crystal & space group & system & method & remark & result \\
\hline
MoIrCo₃Ni₃ & P4̄m2, #115 & neutral Ir-on-Ni antisite defect (Ir(Ni)) (next to 4 Co, 4 Ir and 4 Ni), 32-atom cell & r2SCAN meta-GGA & - & average nearest-neighbor outward relaxation at the defect site 0.028 Å; maximum host-atom displacement 0.045 Å \\
Mg₂Ta₂Ir₃ & R3̄m, #166 & neutral Ir vacancy defect (Vac(Ir)) (14-fold site), 28-atom cell & r2SCAN meta-GGA & - & average nearest-neighbor outward relaxation at the defect site -0.034 Å; maximum host-atom displacement 0.068 Å \\
ordered W₀.₅Mo₀.₅SSe & P6̄m2, #187 & neutral Mo-on-W antisite defect (Mo(W)) (next to 6 S), 36-atom cell & HSE06+D3 & - & average nearest-neighbor outward relaxation at the defect site 0.001 Å; maximum host-atom displacement 0.006 Å \\
SrLa2Ag2Al7 & C2/m & neutral Ag vacancy, 36-atom cell & r2SCAN meta-GGA & - & average nearest-neighbor outward relaxation at the defect site -0.029 Å; maximum host-atom displacement 0.081 Å \\
GaAl₆P₄As₃ & R3m, #160 & neutral Ga-on-P antisite defect (Ga(P)) (site 4 of 4), 42-atom cell & r2SCAN meta-GGA & - & average nearest-neighbor outward relaxation at the defect site 0.102 Å; maximum host-atom displacement 0.111 Å \\
BaAu12 & C2/m & neutral Au vacancy (site 2 of 6), 26-atom cell & DFT (PBEsol) & - & average nearest-neighbor outward relaxation at the defect site -0.114 Å; maximum host-atom displacement 0.274 Å \\
Ti₆PtSn & Pm3̄, #200 & neutral Pt vacancy defect (Vac(Pt)), 32-atom cell & r2SCAN meta-GGA & - & average nearest-neighbor outward relaxation at the defect site 0.077 Å; maximum host-atom displacement 0.084 Å \\
Pb₃CdSSe₃ & P1, #1 & neutral Cd-on-Pb antisite defect (Cd(Pb)) (site 1 of 3), 32-atom cell & r2SCAN meta-GGA & - & average nearest-neighbor outward relaxation at the defect site -0.177 Å; maximum host-atom displacement 0.432 Å \\
Ta₃WMo₈ & P1, #1 & neutral Ta vacancy defect (Vac(Ta)) (site 2 of 3), 24-atom cell & r2SCAN meta-GGA & doubtful: the result may have an error that comes from the set-up or the analysis & average nearest-neighbor outward relaxation at the defect site -0.035 Å \\
Fe₄CoAl₂ & R3̄m, #166 & neutral Al-on-Fe antisite defect (Al(Fe)) (next to 4 Al, 3 Co and 7 Fe), 28-atom cell & DFT (PBEsol) & - & average nearest-neighbor outward relaxation at the defect site 0.030 Å; maximum host-atom displacement 0.087 Å \\
VMo₂NbS₈ & Cm, #8 & neutral S-on-Mo antisite defect (S(Mo)) (site 2 of 2), 24-atom cell & r2SCAN+D3(BJ) & - & average nearest-neighbor outward relaxation at the defect site 0.075 Å; maximum host-atom displacement 0.192 Å \\
EuRhSi₃ & I4mm, #107 & neutral Eu vacancy defect (Vac(Eu)), 25-atom cell & DFT (PBEsol) & - & average nearest-neighbor outward relaxation at the defect site -0.023 Å; maximum host-atom displacement 0.065 Å \\